Simulation summary

optB88-vdW//rev-vdW-DF2 predicts that the reaction CH3CH2OH* → CH3CH2O* + H* on Ru(0001) precovered with 5.9 CH3 per nm² (1.02 nm² cell) (remark: the same calculation in rev-vdW-DF2 missed its lab check on clean surfaces' barriers) has a transition-state energy relative to the adsorbed reactant of 0.65 eV and a reverse activation barrier from the separately adsorbed products of 1.40 eV. RPBE//rev-vdW-DF2 predicts that the Rh(100) surface reaction CF3COCHCOCF3(ad) → CF$_3$C(O)CC(CF$_3$)O(ad) + H(ad) (hfac: hexafluoroacetylacetonate) has a transition-state energy relative to the adsorbed reactant of 0.66 eV. rev-vdW-DF2 predicts that the dissociation of adsorbed CH$_3$CH$_2$OH into adsorbed CH$_3$CHOH and H on Cl-precovered Mo(110) (8.9 Cl atoms per nm²) (1.12 nm² surface supercell) (remark: this method missed its lab check on clean surfaces' barriers; the layer rearranges into a higher form than its reference, and a lower one may exist; only an estimate, as no saddle converged) has a transition-state energy relative to the adsorbed reactant of 1.39 eV and a transition-state level on the energy profile, with the gas-phase reactant as zero of 1.14 eV. r2SCAN+rVV10//rev-vdW-DF2 predicts that the decomposition of surface-bound CH$_2$CCH to surface-bound CHCCH and hydrogen adatom on Ir(100) (remark: the same calculation in rev-vdW-DF2 missed its lab check) has a transition-state energy relative to the adsorbed reactant of 1.21 eV.